First-principles data

gaseous Ge2H6, name: digermane; CCSD(T)//ωB97X-D3(BJ); vertical ionization energy 10.38 eV
gaseous Ga(dmae), name: (2-dimethylaminoethoxo)gallium; CCSD(T)//ωB97X-D3(BJ) (remark: not checked against measurements); vertical ionization energy 7.99 eV; adiabatic ionization energy 7.54 eV
gaseous SiH2(vinyl), name: dihydrido(vinyl)silicon; r2SCAN-D4//ωB97X-D3(BJ) (remark: not checked against measurements); vertical ionization energy 8.00 eV; adiabatic ionization energy 7.34 eV; vertical electron affinity 0.78 eV; adiabatic electron affinity 1.20 eV; anion vertical detachment energy 1.67 eV
gaseous InF2, name: indium difluoride; ωB97M-V//ωB97X-D3(BJ) (remark: not checked against measurements); vertical ionization energy 10.09 eV; adiabatic ionization energy 8.99 eV; vertical electron affinity 2.74 eV; adiabatic electron affinity 3.17 eV; anion vertical detachment energy 3.51 eV